First-principles data

Formula & Symmetry & Case & Functional & Remark & Result \\
\hline
Rh$_{8}$Co & I4/mmm & (001) facet, d$_{slab}$ = 5.6 Å & r2SCAN & not the ground state & spin polarization around the Fermi energy 11.01 %; largest atomic spin magnetic moment 2.210 μB \\
CoAu$_{2}$In$_{2}$ & P3m1 & Li$_{\mathrm{Au}}$ defect (11-fold site), 1-in-12 replacement & SOGGA & doubtful & spin polarization around the Fermi energy -48.96 %; net magnetic moment of the simulation cell (spin only) 7.161 μB \\
MnCr$_{2}$TeO$_{8}$ & Cmmm & neutral Vac$_{\mathrm{O}}$ defect (next to 2 Cr and 1 Te), 24 atoms/cell & r2SCAN & not the ground state; doubtful: the average over energy may be far from the value at the Fermi level itself, and can even change the other way & spin polarization around the Fermi energy 93.81 % \\
L21 Co$_{2}$FeSi & - & Pt$_{\mathrm{Si}}$ defect, 1-in-8 replacement & PBEsol & - & spin polarization around the Fermi energy -57.65 %; largest atomic spin magnetic moment 2.733 μB \\
Ta$_{5}$Mn$_{4}$Fe & P4/mmm & - & PBEsol & - & spin polarization around the Fermi energy 40.59 %; largest atomic spin magnetic moment 0.793 μB \\
CaNi$_{2}$Zn$_{3}$ & P6/mmm & Fe$_{\mathrm{Ni}}$ defect, 1-in-12 replacement & N12 & - & spin polarization around the Fermi energy -8.59 %; net magnetic moment of the simulation cell (spin only) 1.262 μB; largest atomic spin magnetic moment 1.716 μB \\
MnNi2O4 & Fd-3m & - & r2SCAN & - & spin polarization around the Fermi energy 99.99 % \\
Pd2NiZn & P4/mmm & Cd substituting for Zn, 1 in 8 & rMS-RPBEl & - & spin polarization around the Fermi energy -56.72 %; net magnetic moment of the simulation cell (spin only) 6.891 μB; largest atomic spin magnetic moment 0.813 μB \\
Cu3Au-type CrPt$_{3}$ & - & (111) facet, d$_{slab}$ = 8.9 Å & PBEsol & - & spin polarization around the Fermi energy 41.24 %; largest atomic spin magnetic moment 3.019 μB \\
Pd$_{9}$AgBi$_{2}$ & P4/mmm & Co$_{\mathrm{Pd}}$ defect (site 2 of 4), 1-in-18 replacement & r2SCAN & - & spin polarization around the Fermi energy -4.99 %; net magnetic moment of the simulation cell (spin only) 2.009 μB; largest atomic spin magnetic moment 2.019 μB \\
Sc$_{3}$Ir$_{2}$Co & P$\bar{3}$m1 & - & PBEsol & doubtful: the average over energy may be far from the value at the Fermi level itself, and can even change the other way & spin polarization around the Fermi energy 14.23 % \\
SrCaCoMoO$_{6}$ & I$\bar{4}$ & - & PBEsol & doubtful: two programs disagree under PBEsol & spin polarization around the Fermi energy -70.16 % \\
Sr$_{2}$TiRuO$_{6}$ & Fm$\bar{3}$m & Ba$_{\mathrm{Sr}}$ defect, 1-in-8 replacement & r2SCAN & - & spin polarization around the Fermi energy -98.35 %; net magnetic moment of the simulation cell (spin only) 8 μB; largest atomic spin magnetic moment 1.244 μB \\
Ba$_{2}$EuCu$_{6}$Al$_{3}$ & C2/m & - & PBEsol & - & spin polarization around the Fermi energy 46.76 %; highest Γ-point phonon frequency of the simulation cell 326.1 cm⁻¹; largest atomic spin magnetic moment 6.781 μB; enthalpy of mixing ΔH$_{mix}$ from the R$\bar{3}$m end members BaCu$_{2}$Al and EuCu$_{2}$Al 17.69 meV per atom \\
Hf$_{2}$Mn$_{3}$Fe & R$\bar{3}$m & neutral Mn$_{\mathrm{Hf}}$ defect, 24 atoms/cell & HSE12 & - & spin polarization around the Fermi energy 0.47 %; net magnetic moment of the simulation cell (spin only) 46.58 μB; largest atomic spin magnetic moment 3.821 μB \\
EuCdSn & P6$_{3}$mc & Ga$_{\mathrm{Sn}}$ defect, 1-in-12 replacement & BEEF-vdW & - & spin polarization around the Fermi energy 93.98 %; net magnetic moment of the simulation cell (spin only) 83.94 μB; largest atomic spin magnetic moment 6.634 μB \\